DFT results

Task: estimate the r²SCAN result for Hf₃SnO₈ (space group P4̄3m, #215).
Answer: calculated lowest direct band-gap energy E_dir 4.743 eV

Q: What does PBEsol+SOC give for antifluorite K₂Se (space group Fm3̄m, #225) ((001) in-plane biaxial strain of +3%, no out-of-plane cell relaxation)?
A: The calculated lowest direct band-gap energy E_dir is 1.981 eV.

Q: What does HSE give for CaSnTi₂O₆ (space group Pmm2, #25)?
A: The calculated lowest direct band-gap energy E_dir is 3.191 eV.

Task: estimate the HSE result for Hf3ZrS6Se2 (space group Pm) (+1.5% biaxial strain in the (001) plane).
Answer: calculated lowest direct band-gap energy E_dir 1.483 eV

Task: estimate the GLLB-SC result for HfSiO4 (space group I41md).
Answer: calculated lowest direct band-gap energy E_dir 6.444 eV

Q: What does GGA-PBE give for Ruddlesden-Popper Sr₂ZrO₄ (under 12 GPa)?
A: The calculated lowest direct band-gap energy E_dir is 3.314 eV.

Q: What does HSE06@PBE give for ordered W₀.₇₅Mo₀.₂₅O₃ (space group P4, #75) (+2% (001) biaxial strain)?
A: The calculated lowest direct band-gap energy E_dir is 1.808 eV.

In experiments on GaN (P63mc), the band gap is 3.39 eV (bulk).
Task: estimate the HSEsol result for GaN.
Answer: calculated lowest direct band-gap energy E_dir 2.932 eV

Task: estimate the GGA-PBE result for a nanosheet of SbAlSe₂Te.
Answer: calculated lowest direct band-gap energy E_dir 0.689 eV

Task: estimate the GGA-PBEsol result for GeSi₂O₆ (space group C222, #21) (+3% strain along [001], no Poisson relaxation).
Answer: calculated lowest direct band-gap energy E_dir 4.391 eV

Q: What does PBEsol0 give for MoSeTe (space group P63mc) (-0.8% biaxial strain in the (0001) plane)?
A: The calculated lowest direct band-gap energy E_dir is 2.600 eV.

Task: estimate the GLLB-SC result for ordered Ge₀.₇₅Si₀.₂₅O₂ (space group P2/m, #10) (uniaxial [001] strain of +0.8%).
Answer: calculated lowest direct band-gap energy E_dir 3.770 eV